Simulation summary

## Yb$_{3}$PbC [Pm$\bar{3}$m]
GGA-PBEsol results
energy of formation: -0.2 eV/atom

## Mn$_{2}$FeCoNi$_{2}$ [P3m1], [11$\bar{2}$0], [1$\bar{1}$00] shear strain component = +3%
r²SCAN results
mean distance to the nearest neighbour: 2.428 Å
shortest distance from Co to its first shell of neighbours: 2.394 Å
longest distance from Co to its first shell of neighbours: 2.941 Å

## cadmium tin arsenide [Ama2]
GGA-PBEsol results
energy of formation: -0.1 eV/atom
experiment: CdSnAs2 (I-42d): formation enthalpy -60.7 kJ/mol

## silver tetraiodozincate [Aem2]
PET-MAD-S 1.6 (machine-learned potential) results
shear modulus (Hill average): 6.29 GPa
Young's modulus (Hill average): 16.71 GPa
Poisson's ratio (Hill average): 0.329
longitudinal speed of sound in a polycrystal: 2.175 km/s
transverse speed of sound in a polycrystal: 1.097 km/s
elastic Debye temperature: 111.1 K

## CoPS [Pca21]
PBEsol+DMFT results
largest lasting moment of a d shell in the paramagnet: 0.031 μB
largest instantaneous moment of a d shell: 1.311 μB

## Au$_{4}$In$_{3}$Sb [Cmmm]
PET-OMat-S (machine-learned potential) results
bulk modulus: 68 GPa

## ZrS [P4/nmm], -2% uniaxial strain along [100]
LDA results
density of states within about 0.2 eV of the Fermi level: 0.697 states/eV per atom
mean Fermi velocity: 4.424 10⁵ m/s

## CsLaSn$_{2}$O$_{6}$ [P4/mmm], ε_[001] = -1.5%, uniaxial
PBE0@PBE results
computed band gap: 3.5 eV

## WIr$_{5}$ [Amm2]
r²SCAN results
volume: 15 Å³/atom

## Mn$_{23}$C$_{6}$ [Fm$\bar{3}$m], at 4.5 gigapascals
GGA-PBEsol results
remark: doubtful
lattice constant a: 10.19 Å
density: 8.392 g/cm³
mean distance to the nearest neighbour: 2.059 Å
shortest distance from C to its first shell of neighbours: 2.016 Å
longest distance from C to its first shell of neighbours: 2.036 Å
change in volume: -1.618 %
experiment: Mn23C6 (D8_4, Fm-3m) at ambient pressure: a = 10.586 Å; Mn23C6 (Fm-3m) at ambient pressure: density 7.478 g/cm³ (X-ray)

## NbPt$_{2}$SSe$_{5}$ [P3m1], at 1 gigapascals
rev-vdW-DF2 results
density of states within about 0.2 eV of the Fermi level: 0.355 states/eV per atom

## SrTl$_{2}$Se$_{2}$O$_{8}$ [R$\bar{3}$m]
LAK results
mean electron mass: 0.90 m_e